## NiPt2Fe in P4/mmm, Co incorporated on the Fe sublattice (CoFe), doped with 25% cobalt
PBEsol+DMFT results
largest lasting magnetic moment of any d shell in the paramagnetic regime: 2.765 μ_B
highest instantaneous on-site magnetic moment of the d electrons: 2.946 μ_B

## Ba2PtCu in R3m
r2SCAN results
electronic density of states near the Fermi level (within about 0.4 eV): 0.694 states/eV per atom